Q: What does DFT-PBEsol give for antisite mixing between the sublattices of AlNi3 [Pm-3m] (long-range order parameter S = 0.90 (S = 1 fully ordered, S = 0 fully random), ferromagnetic starting moments)?
A: The smallest nearest-neighbour separation between aluminum atoms is 2.60 Å, the closest Al···Ni contact is 2.37 Å and the smallest nearest-neighbour separation between nickel atoms is 2.41 Å.